First-principles data

| Compound | Space group | System | Functional | Remark | E_vac − E_VBM [eV] | experimental value |
|---|---|---|---|---|---|---|
| ferroelectric lithium niobate (112̄0) surface | R3c | 5.2 Å film | LDA | - | 6.51 | - |
| pyrite-type ZnSe2 | Pa-3 | (110) surface, 6.7 Å film | HSE | - | 5.64 | - |
| trigonal AlInN₂ (112̄0) surface | P3m1 | 5.0 Å film | GGA-PBE | - | 5.18 | - |
| orthorhombic KCsTe₃ (110) surface | Cmc2₁ | 13.9 Å film | GGA-PBE | - | 4.30 | - |
| CuBiOTe | P4/nmm | (100) surface, 4.0 Å film | r2SCAN+rVV10 | - | 3.74 | - |
| alpha-tungsten(VI) oxide (100) surface | P4/ncc | 7.9 Å film | LDA | - | 8.62 | - |
| zinc-blende indium nitride (110) surface | - | 8.8 Å film | HSE | - | 5.85 | - |
| tetragonal GaSc₃N₄ (100) surface | I4/mmm | 6.7 Å film | GGA-PBE | - | 3.86 | - |
| rhombohedral Y₂GeI₂ | R3̄m | 2D sheet, 2 layers | PBE+D3(BJ) | - | 4.49 | - |
| trigonal ZnMgSe₂ (112̄0) surface | P3m1 | 6.1 Å film | AM05 | - | 5.98 | - |
| monoclinic GaCuSeTe (010) surface | Cc | 4.2 Å film | RPBE | - | 5.02 | - |
| tetragonal PNbS₄ (100) surface | I4̄ | 11.3 Å film | GGA-PBE | doubtful: the cells may differ in a second way, such as a distortion that only some of them made, so their differences needn't come from the stated change | 6.27 | - |
| In3Al2GaN6 | Cm | (010) surface, 14.9 Å film | PBE0@PBE | - | 6.35 | - |
| rhombohedral BiSbSTe₂ | R3m | 2D sheet, 2 layers | PBE+D3(BJ) | doubtful | 5.91 | - |
| wurtzite magnesium oxide (101̄0) surface | P6₃mc | 5.7 Å film | HSE06@PBE | - | 6.88 | MgO (Fm-3m): ionisation energy 9.1 eV (UPS) |
| orthorhombic InSc₃YN₅ (010) surface | Imm2 | 6.9 Å film | GGA-PBEsol | - | 3.74 | - |
| monoclinic PbGeO₃ (lead metagermanate) | C2/m | (001) facet, 13.4 Å film | GGA-PBEsol | - | 5.46 | - |
| beta-silicon nitride (0001) surface | - | 4.4 Å film | HSE | - | 6.62 | - |
| BAlAsBi | R3m | (11-20) surface, 5.9 Å film | LDA | - | 4.62 | - |
| WSSe | R3m | sheet, 1 layer | PBEsol+D3(BJ)-ATM | doubtful | 5.08 | - |
| orthorhombic Si₂CGe (100) surface | Pmn2₁ | 10.0 Å film | GGA-PBEsol | - | 4.88 | - |
| tetragonal InSc₂YN₄ (100) surface | I4̄m2 | 7.0 Å film | GGA-PBE | - | 3.73 | - |
| monoclinic GaNbO₄ (gallium niobate) | C2/m | (001) facet, 6.3 Å film | optB88-vdW | - | 7.22 | - |
| bridgmanite (MgSiO3) | Pnma | (001) surface, 9.5 Å film | LDA | - | 6.99 | - |
| trigonal GaBN₂ (112̄0) surface | P3m1 | 8.6 Å film | LDA | - | 5.51 | - |
| Al2InGa3Sb6 | P31m | (10-10) surface, 19.7 Å film | GGA-PBEsol | - | 4.59 | - |
| trigonal Al₃As₂Sb (112̄0) surface | P3m1 | 8.3 Å film | GGA-PBE | - | 5.10 | - |
| rhombohedral SnZnBr₆ | R3 | 2D sheet, 3 layers | PBE+D3 | - | 7.21 | - |
| orthorhombic K₂Se₃ (potassium triselenide) | Cmc2₁ | (110) facet, 6.0 Å film | WC | - | 4.23 | - |
| Mg2Ge3O8 | C2/m | (100) surface, 4.9 Å film | PBE+D3(BJ) | - | 5.20 | - |
| rhombohedral Sb₂Se₂Te | R3̄m | 2D sheet, 3 layers | PBE+D4 | - | 5.01 | - |
| rhombohedral SnPbSe₂ (112̄0) surface | R3̄m | 4.3 Å film | r²SCAN | - | 4.83 | - |